{"formula": "gaseous In3(C2H6Sb)3(Me)6 in the saturated vapor over solid In3(C2H6Sb)3(Me)6 (C2H6Sb has SMILES [CH3][Sb-][CH3])", "case": "molecular crystal, sp. gr. P21/c, Z(primitive) = 4", "xc": "r2SCAN+rVV10//rev-vdW-DF2", "remark": "the same calculation in rev-vdW-DF2 missed its lab check on differences between like compounds; melting and decomposition are ignored; a very soft mode may overstate the entropy and pressure", "vapour-phase mole fraction at the temperature where the vapour pressure reaches 1 Torr": 1}
{"formula": "gaseous WSF4 in the saturated vapor over solid WSF4", "case": "chain structure, space group Pca21, 8 formula units per primitive cell", "xc": "r2SCAN-D4//rev-vdW-DF2", "remark": "the same calculation in rev-vdW-DF2 missed its lab check on differences between like compounds; melting and decomposition are ignored", "vapour-phase mole fraction at the temperature where the vapour pressure reaches 1 Torr": 1}
{"formula": "gaseous ZnC7H15NS2 in the saturated vapor over solid Zn2(S2CNEt2)2(Et)2", "case": "molecular crystal, sp. gr. P21/c, Z(primitive) = 2", "xc": "r2SCAN-D4//rev-vdW-DF2", "remark": "the same calculation in rev-vdW-DF2 missed its lab check on differences between like compounds; melting and decomposition are ignored; this method overstates metal-organics' vapor pressures, on average over tenfold", "vapour-phase mole fraction at the temperature where the vapour pressure reaches 1 Torr": 1}
{"formula": "gaseous Cl5Sb in the saturated vapor over solid Sb2Cl10 (SMILES [Cl][Sb-]1([Cl])([Cl])([Cl])[Cl+][Sb-]([Cl])([Cl])([Cl])([Cl])[Cl+]1)", "case": "molecular crystal, sp. gr. P21/c, Z(primitive) = 4", "xc": "PBE0-D4//rev-vdW-DF2", "remark": "the same calculation in rev-vdW-DF2 missed its lab check on differences between like compounds; melting and decomposition are ignored", "vapour-phase mole fraction at the temperature where the vapour pressure reaches 1 Torr": 1}
{"formula": "gaseous CuC5F6HN2 in the saturated vapor over solid Cu3(C5HF6N2)3 (C5HF6N2 has SMILES FC(F)(F)c1cc(C(F)(F)F)[n-]n1)", "case": "molecular crystal, sp. gr. P-1, Z(primitive) = 2", "xc": "rev-vdW-DF2", "remark": "this method missed its lab check on differences between like compounds; melting and decomposition are ignored; this method overstates metal-organics' vapor pressures, on average over tenfold; a very soft mode may overstate the entropy and pressure; this functional's sublimation energies depend on the pseudopotentials", "vapour-phase mole fraction at the temperature where the vapour pressure reaches 1 Torr": 9.3e-21}
{"formula": "gaseous Ga2(OSiMe3)2Cl4 in the saturated vapor over solid Ga2(OSiMe3)2Cl4", "case": "P21/c molecular solid, 2 f.u. in each primitive cell, hypothetical packing borrowed from the analogous aluminum compound", "xc": "r2SCAN+rVV10//rev-vdW-DF2", "remark": "the same calculation in rev-vdW-DF2 missed its lab check on differences between like compounds; melting and decomposition are ignored", "vapour-phase mole fraction at the temperature where the vapour pressure reaches 1 Torr": 1}
{"formula": "gaseous TaBr5 in the saturated vapor over solid Ta2Br10", "case": "molecular crystal, sp. gr. C2/m, Z(primitive) = 3", "xc": "PBE0-D4//rev-vdW-DF2", "remark": "the same calculation in rev-vdW-DF2 missed its lab check on differences between like compounds; melting and decomposition are ignored", "vapour-phase mole fraction at the temperature where the vapour pressure reaches 1 Torr": 1}
{"formula": "gaseous Zn2(C8H18NO)2(Et)2 in the saturated vapor over solid Zn2(C8H18NO)2(Et)2 (C8H18NO has SMILES CC(CC(C)(C)[O-])N(C)C)", "case": "molecular crystal, space group P-1, 1 formula unit per primitive cell", "xc": "PBE0-D4//rev-vdW-DF2", "remark": "the same calculation in rev-vdW-DF2 missed its lab check on differences between like compounds; melting and decomposition are ignored; this method overstates metal-organics' vapor pressures, on average over tenfold", "vapour-phase mole fraction at the temperature where the vapour pressure reaches 1 Torr": 1}
{"formula": "gaseous Zn2(C10H24N3O)2(Me)2 in the saturated vapor over solid Zn2(C10H24N3O)2(Me)2 (C10H24N3O has SMILES CN(C)CC([O-])(CN(C)C)CN(C)C)", "case": "molecular crystal, sp. gr. P21/c, Z(primitive) = 2", "xc": "rev-vdW-DF2", "remark": "this method missed its lab check on differences between like compounds; melting and decomposition are ignored; this method overstates metal-organics' vapor pressures, on average over tenfold; this functional's sublimation energies depend on the pseudopotentials", "vapour-phase mole fraction at the temperature where the vapour pressure reaches 1 Torr": 0.11}
{"formula": "gaseous AlI3 in the saturated vapor over solid Al2I6", "case": "molecular crystal, sp. gr. P21/c, Z(primitive) = 2", "xc": "r2SCAN-D4//rev-vdW-DF2", "remark": "the same calculation in rev-vdW-DF2 missed its lab check on differences between like compounds; melting and decomposition are ignored; a very soft mode may overstate the entropy and pressure", "vapour-phase mole fraction at the temperature where the vapour pressure reaches 1 Torr": 0.0017}
{"formula": "gaseous NbCl4F in the saturated vapor over solid Nb4Cl16F4", "case": "molecular crystal, space group P-1, 1 formula unit per primitive cell", "xc": "PBE0-D4//rev-vdW-DF2", "remark": "the same calculation in rev-vdW-DF2 missed its lab check on differences between like compounds; melting and decomposition are ignored", "vapour-phase mole fraction at the temperature where the vapour pressure reaches 1 Torr": 1}
{"formula": "gaseous ZrC10H30N6Si in the saturated vapor over solid Zr2(C6H18N4Si)2(NMe2)4 (C6H18N4Si has SMILES CN(C)[Si]([N-2])(N(C)C)N(C)C)", "case": "molecular crystal, space group C2/c, 2 formula units per primitive cell", "xc": "r2SCAN+rVV10//rev-vdW-DF2", "remark": "the same calculation in rev-vdW-DF2 missed its lab check on differences between like compounds; melting and decomposition are ignored", "vapour-phase mole fraction at the temperature where the vapour pressure reaches 1 Torr": 1.1e-12}